Calculated properties

Within HSE, a neutral Al-on-Cu antisite (next to 6 Al and 8 Cu) in Cu4Al3 (R-3) (28-atom cell, Cu-rich) (remark: doubtful: it includes the strain energy of another functional's geometry) is found to have an E_f of 1.49 eV.